Crystal & Symmetry & Theory & Electronic DOS in a window of about ±0.2 eV centered on the Fermi energy [states/eV per atom] & Direction-averaged Drude plasma frequency [eV] & Bulk resistivity × MFP, directional mean [10⁻¹⁶ Ω m²] \\
\hline
Ca2Sn3 & Immm & PBEsol & 0.549 & 5.667 & 13.59 \\